At the rev-vdW-DF2//r2SCAN+rVV10 level, the reaction O-Co(C5H5)* + H2 → O-CoH* + CpH (co-reactant's ligand exchange; following O-H* + CoCp2 → O-Co(C5H5)* + CpH; the grafted Co is bonded to one O and one OH of the surface) on hydroxylated α-cristobalite SiO$_2$(101) with 4.9 single silanols per nm² (1.63 nm² cell) (remark: not checked against measurements; its electronic state is in doubt; the reference surface isn't in its lowest form) shows a reactant adsorption energy (negative if bound) of -0.43 eV, a ΔE$_{rxn}$ from the separated reactants to the separated products of 1.80 eV and a reaction energy from separated reactants to adsorbed products, before desorption of 0.16 eV.